Computed values

Mo$_3$V (010) (Immm), 8.7 Å thin film | LDA (remark: doubtful) | density of states within about 0.2 eV of the Fermi level 0.789 states/eV per atom
NbAlC$_2$ (11$\bar{2}$0) (R$\bar{3}$m), 7.8 Å thin film | HSE06 | work function 4.7 eV
In2AlSb3 (Imm2), (010) surface, 20.3 Å film | r²SCAN | surface energy 0.5 J/m²
Al$_3$Cu$_4$ (R$\bar{3}$), neutral Al on the Cu site ($\mathrm{Al_{Cu}}$) (next to 6 Al and 8 Cu), supercell size: 28 atoms | HSE06 | density of states within about 0.4 eV of the Fermi level 0.207 states/eV per atom
TaRh (P4/mmm), (101) surface, 13.7 Å film | r²SCAN+SOC | work function 4.5 eV
dicobalt nitride (P$\bar{3}$1m) | HSE06 (remark: doubtful: it includes the strain energy of another functional's geometry) | formation energy 0.6 eV per atom
Ir$_7$V (Fm$\bar{3}$m), neutral Ir-site vacancy ($\mathrm{v_{Ir}}$) (next to 10 Ir and 2 V), supercell size: 32 atoms | HISS | density of states within about 0.4 eV of the Fermi level 0.601 states/eV per atom
fluorite-type nickel disilicide | TM | density of states within about 0.4 eV of the Fermi level 0.288 states/eV per atom
La6RuTe5 (C2/m), (100) surface, 11.0 Å film | PET-OMat-S (machine-learned potential) | surface energy 0.7 J/m²
RhRu$_5$ (10$\bar{1}$0) (R32), 5.4 Å thin film | r²SCAN+D3(BJ) (remark: doubtful: it includes the strain energy of another functional's geometry) | surface energy 3.9 J/m²
Sr$_6$Se$_2$TeS$_3$ (Cm) | HSE06 | density 4.161 g/cm³ | mean distance to the nearest neighbour 3.068 Å | lattice constant a 22.87 Å | lattice constant b 4.398 Å | lattice constant c 7.640 Å | β of the conventional cell 109.5 °
inverse perovskite TlCa$_3$N, Pb substitutional on Ca ($\mathrm{Pb_{Ca}}$), on 1 of 24 sublattice sites | r²SCAN (remark: doubtful) | substitution energy 1.2 eV
MgCa$_4$ (P$\bar{4}$2$_1$c) | MEAM (force field) | elastic constant C44 6.79 GPa | Poisson's ratio (Hill average) 0.344 | longitudinal speed of sound in a polycrystal 4.258 km/s | transverse speed of sound in a polycrystal 2.075 km/s | elastic Debye temperature 203.1 K
In4Bi (C2/m), (001) surface, 11.0 Å film | PBEsol | work function 4.0 eV
VMnRbCl$_6$ (11$\bar{2}$0) (P312), 6.3 Å thin film | r²SCAN | electron affinity 5.1 eV
BiInTi$_6$ (Amm2), neutral Ti-site vacancy ($\mathrm{V_{Ti}}$) (site 4 of 4), 32-atom cell, μ$_i$ = μ$_i$(pure element) | mBEEF (remark: doubtful: it includes the strain energy of another functional's geometry) | formation energy 1.3 eV
Ga$_6$Hf$_{10}$C (P$\bar{3}$1m), neutral Ga interstitial ($\mathrm{Ga_{i}}$), supercell size: 34 atoms | HSE06 | density of states within about 0.4 eV of the Fermi level 0.508 states/eV per atom
Ag$_4$Mg$_2$Sr (100) (I4/mmm), 3.6 Å thin film | PBEsol (remark: doubtful) | density of states within about 0.2 eV of the Fermi level 0.516 states/eV per atom
CuUGe (11$\bar{2}$0) (P$\bar{6}$m2), 10.2 Å thin film | optPBE-vdW (remark: doubtful: it includes the strain energy of another functional's geometry) | surface energy 1.5 J/m²
PtHfSe$_3$Te (Pm) | r²SCAN+D3(BJ) | lattice constant a 6.304 Å | lattice constant b 3.779 Å | lattice constant c 12.44 Å | density 8.272 g/cm³ | mean distance to the nearest neighbour 2.582 Å | β of the conventional cell 90.71 °
TaMoRu3Pt3 (P-6m2), Fe substituting for Ru, 1 in 9 | PBEsol | substitution energy 0.3 eV
Al$_4$InCuO$_8$ (F$\bar{4}$3m), neutral O-site vacancy ($\mathrm{V_{O}}$) (next to 3 Al and 1 Cu), 28-atom cell, μ$_i$ = μ$_i$(pure element) | r²SCAN | formation energy 5.3 eV
barium stannate (11$\bar{2}$0) (R$\bar{3}$), 8.5 Å thin film | HSE06 | surface energy 0.7 J/m²
Ca$_5$Ge$_3$O$_{11}$ (P$\bar{1}$), P substitutional on O ($\mathrm{P_{O}}$) (site 4 of 11), on 1 of 22 sublattice sites | GW (G0W0 from r²SCAN) (remark: doubtful) | calculated widest gap near the Fermi level 2.658 eV